Ba2RhPt3Sb4 in P-4m2, tetragonal by DFT (r2SCAN) → density of states at the Fermi level 0.58 per eV per atom
Sc2PdAu in Fm-3m, cubic by DFT (r2SCAN) → L* 67, a* (CIELAB colour) 19, CIELAB b* (+ yellow, − blue) 20, CIELAB chroma C* 28
Y2Pd6B in R-3m, rhombohedral by DFT (r2SCAN) → average Bader volume of Y 13.6 Å³, average Bader volume of Pd 18.6 Å³, average Bader volume of B 6.8 Å³
Bi2NiSnO6 in P21/c by hybrid DFT (HSE06) → magnitude of the largest Ni magnetic moment within atomic spheres 1.73 μB
Rb3IrF6 in C2/m, monoclinic by hybrid DFT (HSE06) → calculated min. direct gap 4.71 eV, calculated electronic band gap Eg with SOC included 4.19 eV, calculated minimum vertical band gap in the presence of SOC 4.25 eV
Pb4Sn3WO13 in R3m, rhombohedral by DFT (r2SCAN) → main component Vzz of the EFG tensor at Sn 10.6 ×10²¹ V/m², (Vxx − Vyy)/Vzz at the Sn site 0.16, main component Vzz of the EFG tensor at W 3.70 ×10²¹ V/m², (Vxx − Vyy)/Vzz at the W site 0.00
TaNb5Te12 in C2/m, monoclinic by r2SCAN+rVV10 → average Bader charge of Ta 1.32 e, average Bader charge of Nb 1.22 e, average Bader charge of Te -0.62 e
Mn2RhAu in Pmmm by DFT (r2SCAN) → net magnetization 0.0 μ_B/atom
Ti2Rh2SbAs in Pm, monoclinic by DFT (r2SCAN) → mean atomic volume 18 Å^3/atom
TaRhP in P-62m by DFT (r2SCAN) → mean imaginary part of the interband dielectric function from 800 to 2500 nm 39
GdZnInSe3 in Cmcm, orthorhombic by r2SCAN+rVV10 → average Bader volume of Gd 17.1 Å³, average Bader volume of Zn 13.9 Å³, average Bader volume of In 28.6 Å³, average Bader volume of Se 33.2 Å³
NASICON-type RbSn2(PO4)3 by hybrid DFT (HSE06) → calculated energy gap 5.7 eV
K2CuP2O7 in P-421m by hybrid DFT (HSE06) → calculated energy gap 4.0 eV
Ga2CrMoO6 in C2/c, monoclinic by r2SCAN+U → mean-field critical temperature 87 K, ΘCW -94 K
CuAl2S4 in I-42m, tetragonal by DFT (r2SCAN) → average Bader charge of Cu 0.68 e, average Bader charge of Al 2.34 e, average Bader charge of S -1.34 e
RbCo2SbBr8 in R-3 by r2SCAN+U+rVV10 → mean atomic volume 31 Å^3/atom